Crystal; Case; Theory; Remark; Result
gaseous TaMe5⁺; doublet, rearranged, cation of: pentamethyltantalum; ωB97X-D3(BJ); -; "net atomic charge of tantalum in the Hirshfeld scheme 0.85 e; spin population (Hirshfeld) of the tantalum atom 0.19"
gaseous TaO(OMe)2⁻; singlet, anion of: dimethoxooxotantalum; ωB97X-D3(BJ); -; "net atomic charge of tantalum in the Hirshfeld scheme 0.17 e; Hirshfeld charge on the terminal O atom bonded to the central Ta -0.53 e; Hirshfeld q(OMe) per ligand -0.32 e"
gaseous TaCl3(OMe); name: trichloro(methoxo)tantalum; ωB97X-D3(BJ); -; "net atomic charge of tantalum in the Hirshfeld scheme 0.60 e; per-atom Cl Hirshfeld charge -0.17 e; Hirshfeld partial charge on the methoxido ligand -0.07 e; spin population (Hirshfeld) of the tantalum atom 0.80; Hirshfeld ρs per Cl atom 0.05; Hirshfeld α − β electron population of the CH3O fragment 0.04"
gaseous Ta(NtBu)H2⁻; triplet, anion of: (tert-butylimido)dihydridotantalum; ωB97X-D3(BJ); a ground state's spin is unsure; "net atomic charge of tantalum in the Hirshfeld scheme 0.06 e; sum of Hirshfeld atomic charges over the N-t-Bu ligand -0.55 e; Hirshfeld charge per terminal H on the central Ta atom -0.25 e; spin population (Hirshfeld) of the tantalum atom 1.91; tert-butylimido Hirshfeld spin population 0.01; Hirshfeld spin population per terminal H on the central Ta 0.04"
gaseous Ta(NtBu)Br2⁺; singlet, cation of: dibromo(tert-butylimido)tantalum; ωB97X-D3(BJ); -; "net atomic charge of tantalum in the Hirshfeld scheme 0.90 e; sum of Hirshfeld atomic charges over the N-t-Bu ligand 0.04 e; per-atom Br Hirshfeld charge 0.03 e"
gaseous TaClBr2; name: dibromochlorotantalum; ωB97X-D3(BJ); a ground state's spin is unsure; "net atomic charge of tantalum in the Hirshfeld scheme 0.42 e; net atomic charge of chlorine in the Hirshfeld scheme -0.12 e; per-atom Br Hirshfeld charge -0.15 e; spin population (Hirshfeld) of the tantalum atom 1.81; spin population (Hirshfeld) of the chlorine atom 0.02; Hirshfeld ρs per Br atom 0.09"
gaseous Ta(NtBu)(NMe2)2; name: (tert-butylimido)bis(dimethylamido)tantalum; ωB97X-D3(BJ); -; "net atomic charge of tantalum in the Hirshfeld scheme 0.54 e; sum of Hirshfeld atomic charges over the N-t-Bu ligand -0.32 e; sum of Hirshfeld atomic charges within each NMe2 ligand -0.11 e; spin population (Hirshfeld) of the tantalum atom 0.98; tert-butylimido Hirshfeld spin population 0.00; Hirshfeld spin on each dimethylamide ligand 0.01"
gaseous Ta(NEt2)3⁺; doublet, cation of: tris(diethylamido)tantalum; ωB97X-D3(BJ); -; "net atomic charge of tantalum in the Hirshfeld scheme 0.66 e; Hirshfeld charge on each diethylamido ligand 0.11 e; spin population (Hirshfeld) of the tantalum atom 0.96; Hirshfeld spin population on each diethylamido ligand 0.01"
gaseous TaCl5(AsH3); name: (arsine)pentachlorotantalum; ωB97X-D3(BJ); -; "net atomic charge of tantalum in the Hirshfeld scheme 0.50 e; algebraically smallest Hirshfeld charge of an individual chlorine atom -0.17 e; max. Hirshfeld charge on one Cl atom -0.10 e; Hirshfeld charge on the arsine ligand 0.26 e"
gaseous TaFCl4⁻; doublet, anion of: tetrachlorofluorotantalum; ωB97X-D3(BJ); -; "net atomic charge of tantalum in the Hirshfeld scheme 0.47 e; net atomic charge of fluorine in the Hirshfeld scheme -0.23 e; algebraically smallest Hirshfeld charge of an individual chlorine atom -0.35 e; max. Hirshfeld charge on one Cl atom -0.26 e; spin population (Hirshfeld) of the tantalum atom 0.78; spin population (Hirshfeld) of the fluorine atom 0.00"
gaseous TaHF2⁻; doublet, anion of: difluorohydridotantalum; ωB97X-D3(BJ); -; "net atomic charge of tantalum in the Hirshfeld scheme -0.18 e; net atomic charge of hydrogen in the Hirshfeld scheme -0.21 e; per-atom F Hirshfeld charge -0.30 e; spin population (Hirshfeld) of the tantalum atom 0.96; spin population (Hirshfeld) of the hydrogen atom 0.03; Hirshfeld ρs per F atom 0.00"
gaseous TaCl4(NHtBu); name: (tert-butylamido)tetrachlorotantalum; ωB97X-D3(BJ); -; "net atomic charge of tantalum in the Hirshfeld scheme 0.64 e; algebraically smallest Hirshfeld charge of an individual chlorine atom -0.20 e; max. Hirshfeld charge on one Cl atom -0.17 e; Hirshfeld charge on the tert-butylamido ligand 0.05 e"